First-principles data

Compound; Case; Theory; Remark; Electron affinity χ [eV]
TiHfS₂Se₂; isolated sheet, uniaxial strain of +0.8% parallel to the shortest primitive vector; r2SCAN; -; 5.44
SnGe₅S₃Se₃; isolated sheet; PBEsol; doubtful: the k-points may have missed a band edge, or a crossing of bands; 3.40
BiNbS2Se2; sheet; PBEsol; -; 5.27
HfSSe; sheet; r2SCAN; doubtful; 4.96
bismuth trisulfide; isolated sheet; PBE0@PBE; -; 4.85
In2TaNbP4Cl4; sheet; PBE; doubtful; 5.71
MoWS₄; isolated sheet; HSE06; -; 4.01
WAsBr; isolated sheet, in-plane strain: +0.5%, biaxial; rev-vdW-DF2; doubtful; 5.00